At the r2SCAN-D4//ωB97X-D3(BJ) level, the gas-phase oxidative addition of CH4 to RhH(PF3)3 to form RhH2(CH3)(PF3)3 (remark: the same calculation in ωB97M-V missed its lab check on activation energies) shows an activation enthalpy at 298 K relative to the separated reactants on the singlet surface of 70.8 kJ mol⁻¹.
At the CCSD(T)//ωB97X-D3(BJ) level, the homogeneous gas-phase protolytic reaction between TaFI4 and HF producing TaF2I3 and HI (remark: the same calculation in ωB97M-V missed its lab check on activation energies; its basis overbinds saddles with such heavy atoms, so the barrier is probably too low) shows an activation enthalpy at 298 K relative to the separated reactants on the singlet surface of 5.4 kJ mol⁻¹.
At the PBE0-D3(BJ)//ωB97X-D3(BJ) level, the gas-phase oxygen transfer Ir(C2H4)(acac) + N2O → IrO(C2H4)(acac) + N2 (acac: acetylacetonate) (remark: the same calculation in ωB97M-V missed its lab check on activation energies; spin-contaminated; strong spin-orbit coupling is left out; a far lower saddle may exist) shows an activation enthalpy at 298 K relative to the separated reactants on the singlet surface of -13.7 kJ mol⁻¹.
According to PBE0-D3(BJ)//ωB97X-D3(BJ), the formation of RhH(Me-amd)(GeH3)(CO)2 from Rh(Me-amd)(CO)2 and GeH4 by gas-phase oxidative addition (Me-amd: N,N'-dimethylacetamidinate) (remark: the same calculation in ωB97M-V missed its lab check on activation energies) has an activation enthalpy at 298 K relative to the separated reactants on the singlet surface of 35.8 kJ mol⁻¹.
At the ωB97M-V//ωB97X-D3(BJ) level, the gas-phase silylation reaction RuF5 + SiHCl3 → Ru(SiCl3)F4 + HF (remark: not checked against measurements; a far lower saddle may exist) shows a ΔH‡(298 K) from separated reactants on the quartet surface of 71.8 kJ mol⁻¹.
According to r2SCAN-D4//ωB97X-D3(BJ), the gas-phase abstraction reaction of Ga(C2H5)3 with CH3 to give Ga(C2H4)(C2H5)2 and CH4 (remark: the same calculation in ωB97M-V missed its lab check on activation energies) has an enthalpy of activation at 298 K (doublet pathway, from separated reactants) of 28.9 kJ mol⁻¹.
At the CCSD(T)//ωB97X-D3(BJ) level, the gas-phase oxidative addition Rh(CH2CHCH2)(CO) + CH3OH → RhH(CH2CHCH2)(CH3O)(CO) (remark: the same calculation in ωB97M-V missed its lab check on activation energies; its basis overbinds saddles with such heavy atoms, so the barrier is probably too low) shows an activation enthalpy at 298 K relative to the separated reactants on the singlet surface of 33.1 kJ mol⁻¹.
At the ωB97M-V//ωB97X-D3(BJ) level, the homogeneous gas-phase protolytic reaction between BHCl2 and H2 producing BH2Cl and HCl (remark: this method missed its lab check on activation energies) shows an activation enthalpy at 298 K relative to the separated reactants on the singlet surface of 142.8 kJ mol⁻¹.
According to PBE0-D3(BJ)//ωB97X-D3(BJ), the gas-phase silylation TaI5 + SiHCl3 → Ta(SiCl3)I4 + HI (remark: not checked against measurements) has an activation enthalpy at 298 K relative to the separated reactants on the singlet surface of 93.9 kJ mol⁻¹.
At the ωB97M-V//ωB97X-D3(BJ) level, the gas-phase protolysis SiF2(CH3)2 + HF → SiF3CH3 + CH4 (remark: this method missed its lab check on activation energies) shows an activation enthalpy at 298 K relative to the separated reactants on the singlet surface of 130.2 kJ mol⁻¹.
According to ωB97M-V//ωB97X-D3(BJ), the gas-phase abstraction Sc(Me-amd)3 + CH3 → Sc(CH3NC(CH3)NCH2)(Me-amd)2 + CH4 (Me-amd: N,N'-dimethylacetamidinate) (remark: this method missed its lab check on activation energies) has an enthalpy of activation at 298 K (doublet pathway, from separated reactants) of 25.3 kJ mol⁻¹.
At the PBE0-D3(BJ)//ωB97X-D3(BJ) level, the exchange reaction Ta(CH3)3Cl2(g) + GeH4(g) → TaH(CH3)3Cl(g) + GeH3Cl(g) (remark: not checked against measurements) shows an activation enthalpy at 298 K relative to the separated reactants on the singlet surface of 121.9 kJ mol⁻¹.
According to ωB97M-V//ωB97X-D3(BJ), the gas-phase protolysis Ir(acac)3 + CH3OH → Ir(CH3O)(acac)2 + Hacac (Hacac: acetylacetone (enol), acac: acetylacetonate) (remark: this method missed its lab check on activation energies; the saddle lies below the separated products) has an activation enthalpy at 298 K relative to the separated reactants on the singlet surface of 83.5 kJ mol⁻¹.
According to ωB97M-V//ωB97X-D3(BJ), the exchange reaction Ti(CH3)Cl3(g) + SiCl4(g) → TiCl4(g) + SiCl3CH3(g) (remark: not checked against measurements) has an activation enthalpy at 298 K relative to the separated reactants on the singlet surface of 151.2 kJ mol⁻¹.
At the CCSD(T)//ωB97X-D3(BJ) level, the gas-phase oxidative addition of HBr to RhCl(PF3) to form RhHBrCl(PF3) (remark: the same calculation in ωB97M-V missed its lab check on activation energies; a large T1 diagnostic; its basis overbinds saddles with such heavy atoms, so the barrier is probably too low) shows a Δ‡H at 298 K (triplet PES, referenced to separated reactants) of -5.5 kJ mol⁻¹.
At the PW6B95-D3(BJ)//ωB97X-D3(BJ) level, the homogeneous gas-phase protolytic reaction between RuCl2(CO)3 and HI producing RuClI(CO)3 and HCl (remark: the same calculation in ωB97M-V missed its lab check on activation energies; the saddle lies below the separated products) shows an activation enthalpy at 298 K relative to the separated reactants on the singlet surface of -69.2 kJ mol⁻¹.
At the PBE0-D3(BJ)//ωB97X-D3(BJ) level, the gas-phase protolysis SiCl(CH3)2(OCH3) + CH3OH → SiCl(CH3)(OCH3)2 + CH4 (remark: the same calculation in ωB97M-V missed its lab check on activation energies) shows an activation enthalpy at 298 K relative to the separated reactants on the singlet surface of 148.1 kJ mol⁻¹.
At the PBE0-D3(BJ)//ωB97X-D3(BJ) level, the exchange reaction SnH3(CH3)(g) + AlH3(g) → SnH4(g) + AlH2(CH3)(g) (remark: not checked against measurements) shows an activation enthalpy at 298 K relative to the separated reactants on the singlet surface of 29.3 kJ mol⁻¹.
According to ωB97M-V//ωB97X-D3(BJ), the gas-phase silylation Ti(CH3)2Cp2 + SiH4 → Ti(SiH3)(CH3)2Cp + CpH (remark: not checked against measurements; part of the path wasn't followed, so the barrier may be higher) has an activation enthalpy at 298 K relative to the separated reactants on the singlet surface of 215.6 kJ mol⁻¹.
According to ωB97M-V//ωB97X-D3(BJ), the gas-phase silylation Sc(Me-amd)Cp2 + SiH4 → Sc(SiH3)Cp2 + HMe-amd (HMe-amd: N,N'-dimethylacetamidine, Me-amd: N,N'-dimethylacetamidinate) (remark: not checked against measurements; the saddle lies below the separated products) has an activation enthalpy at 298 K relative to the separated reactants on the singlet surface of 124.5 kJ mol⁻¹.